Calculations on the KNa$_2$P(100) surface (Pmmn) (slab thickness = 9.8 Å) with DFT (r2SCAN) yield a calculated band gap of 0.5 eV.
In the lab, CaHCl (P4/nmm) shows a = 3.843, c = 6.847 Å (PbFCl type). With DFT (r2SCAN), we obtain for matlockite-type CaHCl a lattice constant a of 3.807 Å and a lattice constant c of 6.912 Å.